Compound; Space group; Functional; Net magnetic moment [μB per atom]
GaAl4As5; Imm2; r²SCAN+rVV10; 0.00
tetragonal CoLaSiH; P4/nmm, no. 129; r²SCAN+rVV10; 0.00
orthorhombic KTe3; Pmmn, no. 59; r²SCAN+rVV10; 0.00
ZrTi2O3; P-62m; r²SCAN+rVV10; 0.00
tetragonal ThSbAs; I4/mmm, no. 139; r²SCAN; 0.00
NaTiO(PO4); Cc; r²SCAN; 0.00
tetragonal ScLiO2; I41/amd, no. 141; r²SCAN+rVV10; 0.00
LuPb3; Pm-3m; r²SCAN; 0.00
cubic Al2CoLi; Fm-3m, no. 225; GGA-PBEsol; 0.00
ZnGa4P4S; Imm2; r²SCAN; 0.00
Ba3Mg8Ge6; I4/mmm; r²SCAN; 0.00
orthorhombic ordered Na0.5Li1.5PdH3; Pmm2, no. 25; r²SCAN; 0.00